Computed values

Compound	Symmetry	Case	Method	Remark	Result
TaVMo6	P4/mmm	-	r²SCAN-L	-	electronic DOS in a window of about ±0.4 eV centered on the Fermi energy 0.536 states/eV per atom
GaZn2Ag	P4/mmm, No. 123	Al substituting for Zn, 1 of 16 replaced	BEEF-vdW	doubtful: the k-mesh, or the interpolation on it, may be too coarse	electronic DOS in a window of about ±0.4 eV centered on the Fermi energy 0.287 states/eV per atom
Al4In4P3As5	Cm, No. 8	-	RS-DDH	-	theoretical widest band gap in the vicinity of the Fermi level 1.456 eV; theoretical energy gap between occupied and unoccupied states 1.456 eV
Mn3CeBa4O12	R-3m, No. 166	F substituting for O (6-fold site), 1 of 36 replaced	PBEsol	not the ground state	cell length a 5.758 angstrom; cell length c 28.59 angstrom; average distance from the dopant site to its 2 nearest neighbors 2.117 angstrom; change in average atomic volume -0.077 %
ScTe4	-	thin (100)-oriented layer, thickness t ≈ 13 Å	LDA+SOC	-	electron affinity χ 4.99 eV
MgZnGa2Al2O8	Imm2	-	MACE-MPA-0 (machine-learned potential)	-	atomic volume 10.3 A^3/atom
(001)-oriented rock salt NdP surface	-	slab thickness = 5.8 Å	HSEsol	-	theoretical band gap 0.17 eV
CoCl3	-	neutral Co vacancy in a sheet, 32-atom cell	HISS	-	M_tot per cell 7 Bohr magnetons; maximum local spin moment 3.108 Bohr magnetons